Calculated properties

Formula	Space group	Case	Theory	Remark	Result
Ir2TiCaGe(100) slab	I-4m2	8.1 Å film	HSE12s	-	density of states within about 0.2 eV of the Fermi energy 0.534 states/eV per atom
CdLiKO2	C2/m	-	GGA-PBEsol	-	effective mass of electrons 0.37 m0
InZnZr2	Pmmm	-	GGA-PBEsol	-	heat of formation -0.33 eV/atom
TaZrC2	P3m1	-	HSE	-	density of states within about 0.4 eV of the Fermi energy 0.206 states/eV per atom
ZnMgSe2(100) slab	Pmn2_1	10.2 Å film	r2SCAN+D3(BJ)	-	conduction band minimum below the vacuum level 3.40 eV
CdAg3RbC6N6	P312	neutral Cd-on-Ag antisite, 34-atom cell	HSE	-	calculated largest Eg near the Fermi energy 2.663 eV; calculated E_LUMO − E_HOMO 0.000 eV
AgBrCl	-	neutral Cl vacancy in a sheet, 36-atom cell	HSE	doubtful: the run may have ended in a false, metastable or unconverged electronic or spin state	work function 6.72 eV
Bi2O2Se	I4/mmm	Co substituting for Bi, 1 in 10	mBEEF	-	M_tot per cell 2 μB; maximum site-projected spin moment 1.690 μB
Ir5GaAl4	P4/mmm	neutral Ga-on-Ir antisite (site 1 of 3), 40-atom cell	GGA-PBEsol	-	density of states within about 0.4 eV of the Fermi energy 0.382 states/eV per atom
AgPt12Mg3	P4/mmm	In on the Mg site (site 1 of 2), 1 in 6	HSE	-	energy of substitution 0.72 eV
ZrTiO4	P-421m	(100) surface, 4.7 Å film	LDA+U	-	conduction band minimum below the vacuum level 4.17 eV
NiCl2	P6_3mc	two-dimensional (2D) nanosheet, 1 layer	TASK	-	mh* (harmonic average over directions) 0.916 m0; maximum site-projected spin moment 1.598 μB